Simulation summary

- rhombohedral KScBi₂O₆ (R3), R3 site ordering, fraction of unlike pairs = 50%: PBEsol E_form -1.77 eV atom⁻¹
- tetragonal CaIn₂Po₄ (I422): r²SCAN theoretical electronic band gap 0.45 eV
- orthorhombic Ru₇Ag (Fmm2): PET-OMat-S (machine-learned potential) modulus of rigidity (Hill average) 134.2 GPa, aggregate Young's modulus Y (VRH) 343.5 GPa, Poisson's ratio (Voigt–Reuss–Hill average) 0.279, longitudinal wave velocity of the polycrystalline aggregate 6.064 km/s, transverse acoustic velocity v_T in polycrystalline form 3.355 km/s, θ_D from the mean sound velocity 459.6 K
- trigonal strontium metaniobate (P3̄1m), -2.4% (0001) biaxial strain: PBEsol mean biaxial stress (tension positive) -7.499 GPa